Computed values

hydrogen-passivated Si0.5Ge0.5(100)-2×1 surface (one H on each dimer atom), surface Ge atom (bonded to H and 2 Ge, and to Br of the adsorbate; level with the adsorbate-free surface's top heavy atom) beside reacted Br2 (split into Br (on Ge) and Br (on Si)), surface coverage 0.82 nm⁻² / r2SCAN ΔSCF on r2SCAN+rVV10 geometries (remark: its lab check passed, but had no case like this; one random arrangement of the alloy; a 3p hole stands in for the 3d one; other products may be lower) / core-level Ge 3d5/2 binding energy (from the vacuum level of the adsorbate-free surface, calibrated to one measured line) 34.37 eV / core-level Ge 3d5/2 binding-energy shift (relative to the substrate's own line) 0.74 eV / initial-state part of the Ge 3d5/2 shift (relative to the substrate's own line) 0.42 eV / final-state (screening) part of the Ge 3d5/2 shift (relative to the substrate's own line) 0.32 eV
clean Ge(100)-p(2×2) surface with asymmetric dimers, surface Ge atom (bonded to 3 Ge, and to S of the adsorbate; 0.6 Å below the adsorbate-free surface's top heavy atom) beside intact adsorbed EtSH, surface coverage 0.78 nm⁻² / HSE06 ΔSCF on r2SCAN+rVV10 geometries (remark: its lab check passed, but had no case like this; a 3p hole stands in for the 3d one) / core-level Ge 3d5/2 binding energy (from the vacuum level of the adsorbate-free surface, calibrated to one measured line) 34.18 eV / core-level Ge 3d5/2 binding-energy shift (relative to the substrate's own line) 0.36 eV